{"formula": "Ba4AuGa", "sg": "P4/mmm, #123", "case": "La on the Ba site (next to 5 Ba and 4 Ga), 1/16 substitution", "xc": "SOGGA11", "near-Fermi-level density of states (DOS, window half-width ≈ 0.4 eV) [states/eV per atom]": 0.960}
{"formula": "LaThPt4Si4", "sg": "C2/m, #12", "xc": "DFT-HSE06", "near-Fermi-level density of states (DOS, window half-width ≈ 0.4 eV) [states/eV per atom]": 0.414}
{"formula": "TaCo4Cu", "sg": "F-43m, #216", "case": "neutral Co vacancy, periodic cell with 24 atoms", "xc": "HISS", "remark": "doubtful: the run may have ended in a false, metastable or unconverged electronic or spin state", "near-Fermi-level density of states (DOS, window half-width ≈ 0.4 eV) [states/eV per atom]": 0.350, "spin polarization near the Fermi level [%]": -9.11, "net spin magnetisation per cell [μ_B]": 25, "largest on-site spin moment [μ_B]": 2.021}
{"formula": "AlB2-type hafnium diboride", "case": "Li on the Hf site, 1/8 substitution", "xc": "HISS", "near-Fermi-level density of states (DOS, window half-width ≈ 0.4 eV) [states/eV per atom]": 0.106}
{"formula": "V4NiGaC2", "sg": "P-6m2, #187", "case": "Si on the Ga site, 1/4 substitution", "xc": "DFT-r2SCAN", "near-Fermi-level density of states (DOS, window half-width ≈ 0.4 eV) [states/eV per atom]": 0.595}
{"formula": "HfFeP", "sg": "Pnma, #62", "case": "S on the P site, 1/8 substitution", "xc": "DFT-PBEsol", "near-Fermi-level density of states (DOS, window half-width ≈ 0.4 eV) [states/eV per atom]": 0.656}
{"formula": "tetragonal yttrium dicarbide", "sg": "I4/mmm, #139", "case": "W on the Y site, 1/16 substitution", "xc": "AM05", "near-Fermi-level density of states (DOS, window half-width ≈ 0.4 eV) [states/eV per atom]": 0.262}
{"formula": "Mg3Y3AgCuZn", "sg": "P3, #143", "case": "In on the Zn site, 1/6 substitution", "xc": "HSE03", "near-Fermi-level density of states (DOS, window half-width ≈ 0.4 eV) [states/eV per atom]": 0.715}